First-principles data

1. monoclinic HfO2 (space group P21/c), interstitial H next to interstitial O, charge 0, spin 1/2, about C1 symmetry, nucleus: Hf with 7 O at 2.03 to 2.26 Å, 2.19 Å from the atom with the most spin: hybrid DFT (HSE06) (remark: this charge is never the stable one; the isotropic part lacks core polarization) ¹⁷⁷Hf principal hyperfine coupling constant (smallest in magnitude) -12.5 MHz, ¹⁷⁷Hf HFC principal value A_ii (second largest in magnitude) -13.1 MHz, principal component of A(¹⁷⁷Hf) with the largest absolute value -14.8 MHz
2. ordered Hf₀.₅Zr₀.₅O₂ (space group Pc), Fe_Hf, polar orthorhombic phase, Hf and Zr in alternate (001) planes, charge 0, spin 3, about C1 symmetry, nucleus: Hf with 7 O at 2.02 to 2.31 Å, 4.0 Å from the atom with the most spin: hybrid DFT (HSE06) (remark: hardly checked against measurements for such a metal; a lower, rearranged state exists; the isotropic part lacks core polarization) ¹⁷⁷Hf principal hyperfine coupling constant (smallest in magnitude) -1.92 MHz, ¹⁷⁷Hf HFC principal value A_ii (second largest in magnitude) -2.01 MHz, principal component of A(¹⁷⁷Hf) with the largest absolute value -2.06 MHz